Simulation summary

crystal; case; functional; remark; energy of the passivating reaction with atom exchange against N2 and O2 molecules (negative when exothermic), Fermi level mid-gap in amorphous InGaZnO4 [eV]
V_O plus 2 N replacing 2 neighboring O, near the a-Al2O3/a-InGaZnO4 heterointerface; depth in a-Al2O3 = 1.2 Å, relative to interface 1; HISS; "one site in one model; includes a wider rearrangement of the stack; a lower structure may be missing; the defect moves or rebonds away from this site; not checked against measurements"; 9.57